DFT results

Compound & Space group & Method & Remark & ΔH_f [eV per atom] \\
\hline
WCu & P4/nmm & AM05 & doubtful: it includes the strain energy of another functional's geometry & 0.3 \\